DFT results

formula	case	method	remark	E$_{a}$(molecular desorption, 250 °C) in the Arrhenius rate law [eV]	log10 A (s⁻¹), molecular desorption, 250 °C	log10 of the rate constant for non-dissociative desorption in s⁻¹ at 150 °C	log10 of the rate constant for non-dissociative desorption in s⁻¹ at 250 °C	log10 of the rate constant for non-dissociative desorption in s⁻¹ at 350 °C
amorphous HfO$_{2}$ with 6.7 OH/nm²	(cyclopentadienyl)tris(dimethylamido)hafnium adsorbed on a full inhibitor layer of benzotriazole (bound by benzotriazole + OH* → C6H4N3* + H2O; 4.2 per nm²), surface cell area 1.19 nm²	transition-state theory on r²SCAN+rVV10	not checked against measurements; one patch of a glass that a learned potential made; with estimated vibrations	0.84	19.1	9.1	11.1	12.3